First-principles data

formula & system & functional & remark & result \\
\hline
O interstitial near the amorphous HfO2/amorphous InGaZnO4 interface & 3.2 Å into the amorphous HfO2 from interface 2, bonded to 1 Hf + 1 O at charge +2, bonded to 1 Ga + 2 In + 1 Zn at charge -2 & HSE06 & one site in one model; shallow levels aren't counted; the defect moves or rebonds away from this site; its depth differs with its charge & equilibrium charge state for E_F = E_VBM of a-InGaZnO4 2 e; defect charge state with the Fermi level at the conduction band edge of amorphous InGaZnO4 -2 e \\
near-interfacial V_O defect with one S atom added, a-SiO2 on a-InGaZnO4 & in the amorphous InGaZnO4, 0.8 Å away from interface 1 & TASK & one site in one model; shallow levels aren't counted; the passivant doesn't stay bonded at the defect; includes a wider rearrangement of the stack; a more oxidized form may be more stable; its depth differs with its charge & equilibrium charge state for E_F = E_VBM of a-InGaZnO4 6 e \\
interstitial N near the interface of amorphous Al2O3 on amorphous InGaZnO4 & 1.1 Å into the amorphous InGaZnO4 from interface 1, bonded to 1 Ga + 2 O at charge +3, bonded to 1 Al + 1 Ga + 1 O + 1 Zn at charge -1 & HSE06 & one site in one model; shallow levels aren't counted; a more oxidized form may be more stable & equilibrium charge state for E_F = E_VBM of a-InGaZnO4 3 e; defect charge state with the Fermi level at the conduction band edge of amorphous InGaZnO4 0.00 e \\